DD-RSH-CAM run on 2H-MoS2 (space group P6_3/mmc), Ga_{Mo} defect (remark: a lower state may be missing; this method missed its lab check) finished: lowest stable defect charge state = -2 e
r2SCAN with HSE06 band edges run on monoclinic ZrO2 (space group P21/c), interstitial F (remark: a lower state may be missing; a further charge may be stable) finished: lowest stable defect charge state = -1 e
HSE06 run on diamond-cubic Ge (space group Fd-3m), Cd on Ge's site (remark: a further charge may be stable; a charge may not be stable; this method missed its lab check) finished: lowest stable defect charge state = -2 e
DD-RSH-CAM run on orthorhombic Si2ON2 (space group Cmc2_1), Ti_{i} defect (remark: a lower state may be missing; the carriers may be the host's own; a charge may not be stable; a further charge may be stable; this method missed its lab check) finished: lowest stable defect charge state = -3 e
r2SCAN with HSE06 band edges run on Cu2O (space group Pn-3m), Sn on Cu's site (remark: a charge may not be stable) finished: lowest stable defect charge state = -1 e
HSE06 run on bixbyite Y2O3, F_{i} defect (remark: a lower state may be missing; a further charge may be stable; this method missed its lab check) finished: lowest stable defect charge state = -1 e
HSE06 run on orthorhombic Si2CN4 (space group Aea2), As_{i} defect (remark: a lower state may be missing; a further charge may be stable; the carriers may be the host's own; a charge may not be stable; this method missed its lab check) finished: lowest stable defect charge state = -3 e
r2SCAN with HSE06 band edges run on zinc-blende AlAs (space group F-43m), interstitial Mg (remark: a further charge may be stable; a lower state may be missing; the guest may have taken a host atom's site) finished: lowest stable defect charge state = 0.00 e
HSE06 run on zinc-blende AlP, Sn_{P} defect (remark: not checked against measurements) finished: lowest stable defect charge state = -1 e
HSE06 run on cubic BN (space group F-43m), La_{B} defect finished: lowest stable defect charge state = 0.00 e
DD-RSH-CAM run on monoclinic ordered Sc0.125Al0.875N (space group Cm), Cr_{Sc} defect, chemically ordered alloy (remark: this method missed its lab check) finished: lowest stable defect charge state = -1 e
r2SCAN with HSE06 band edges run on monoclinic YAl3N4 (space group Cm), Ru_{i} defect, chemically ordered alloy (remark: a lower state may be missing; a further charge may be stable) finished: lowest stable defect charge state = -2 e
r2SCAN with HSE06 band edges run on diamond cubic Si (space group Fd-3m), Sr on Si's site finished: lowest stable defect charge state = -1 e
HSE06 run on 1T-HfS2 (space group P-3m1), W_{i} defect (remark: a lower state may be missing; a further charge may be stable; this method missed its lab check) finished: lowest stable defect charge state = 0.00 e
DD-RSH-CAM run on hexagonal La2O3 (space group P-3m1), Cl_{O} defect, at the 1a Wyckoff position with 6 La + 6 O neighbours, average distance 2.94 Å (remark: a further charge may be stable; this method missed its lab check) finished: lowest stable defect charge state = 0.00 e
DD-RSH-CAM run on anatase TiO2, Sn_{Ti} defect finished: lowest stable defect charge state = 0.00 e
r2SCAN+rVV10 with HSE06 band edges run on 2H-MoSe2 (space group P63/mmc), C on Mo's site (remark: a charge may not be stable) finished: lowest stable defect charge state = -2 e
r2SCAN with HSE06 band edges run on monoclinic Al7BN8 (space group Cm), H_{N} defect, ordered alloy, lattice site 2a, coordination shell B ×1, Al ×3 at avg. 1.83 Å (remark: a charge may not be stable; the carriers may be the host's own) finished: lowest stable defect charge state = -2 e
HSE06 run on wurtzite AlN (space group P63mc), interstitial Mo (remark: a lower state may be missing; a further charge may be stable; this method missed its lab check) finished: lowest stable defect charge state = 0.00 e
HSE06 run on cubic CaF2, Sc_{Ca} defect (remark: a charge may not be stable; this method missed its lab check) finished: lowest stable defect charge state = -2 e
r2SCAN with HSE06 band edges run on β-Ga2O3 (space group C2/m), Rh_{Ga} defect, 4i lattice site, nearest-neighbour shell of 6 O atoms, mean separation 2.00 Å finished: lowest stable defect charge state = 0.00 e